Calculated properties

clean β-Ga2O3(010) with an adsorbed O atom, coverage 0.73 per nm² by r2SCAN+rVV10 (remark: the gap nearly closes, so it's sensitive to the cell and method; the surface is metastable, as it has a lower form) -> shortest bond from adsorbate O to surface Ga 1.93 Å
H2O adsorbed on GaN(0001) with 3/4 ML Cl (three Cl per four top Ga atoms), coverage 0.95 per nm², intact by r2SCAN+rVV10 (remark: distant slab atoms move, so it may depend on the cell's size; the slab has an unscreened polarization field) -> shortest bond from adsorbate O to surface Ga 1.93 Å, shortest hydrogen bond (O-H···Cl, from the adsorbate's H to the acceptor) 1.95 Å, largest change in O-H bond length on adsorption 0.033 Å